At the HSE06 (relaxed in HSE06) level, low-density amorphous InGaZnO4 (5.24 g/cm³) with an O vacancy (remark: a learned potential made the glass; not checked against measurements) shows a σ_sites of the minimum single-hop vacancy hopping barrier, q = +2 of 0.30 eV.
At the DD-PBE0 level, oxygen vacancy in amorphous In–Ga–Zn–O (In:Ga:Zn = 3:1:1) (remark: a learned potential made the glass; not checked against measurements; only 15 of 32 sites gave a value; in r2SCAN it would probably ionise first at most sites; a larger cell would probably lower r2SCAN's barrier at most sites) shows a σ_sites of the minimum single-hop vacancy hopping barrier, q = 0 of 0.64 eV.
At the HSE06 (relaxed in HSE06) level, interstitial H in a non-crystalline In-Ga-Zn mixed oxide (In:Ga:Zn = 1:1:4 by moles of metal) (remark: a learned potential made the glass; not checked against measurements; in r2SCAN it would probably ionise first at some sites) shows a standard deviation of the easiest single hop's barrier height over sites, for H hopping from metal to metal in charge state -1 of 0.30 eV.
According to r2SCAN, oxygen vacancy in amorphous In–Ga–Zn–O (In:Ga:Zn = 1:2:1) (remark: a learned potential made the glass; not checked against measurements) has a σ_sites of the minimum single-hop vacancy hopping barrier, q = +2 of 0.36 eV.
At the DD-PBE0 level, an O vacancy in amorphous In-Ga-Zn oxide (In:Ga:Zn = 2:3:1) (remark: a learned potential made the glass; not checked against measurements; in r2SCAN it would probably ionise first at most sites; a larger cell would probably lower r2SCAN's barrier at most sites) shows a σ_sites of the minimum single-hop vacancy hopping barrier, q = 0 of 0.45 eV.
According to HSE06, oxygen vacancy in amorphous In–Ga–Zn–O (In:Ga:Zn = 4:1:1) (remark: a learned potential made the glass; not checked against measurements) has a σ_sites of the minimum single-hop vacancy hopping barrier, q = +2 of 0.24 eV.